First-principles data

a lone Ta ad-atom on W(211) was studied in DFT-PBEsol, where its distance to the closest W atom at the energetically most favorable site equals 2.52 Å, its Δz from the clean surface's topmost atom, at the most stable binding site equals 1.18 Å, its net Bader charge at the lowest-energy adsorption site equals 0.30 e and its magnitude of the adatom's Hirshfeld magnetic moment (spin only) at the lowest-energy site equals 0.00 μ_B.